GGA-PBEsol run on CdMgAs₄ in F222, 1:1 superlattice finished: aggregate shear-wave velocity V_S = 1.879 km/s, θ_D from the mean sound velocity = 216.7 K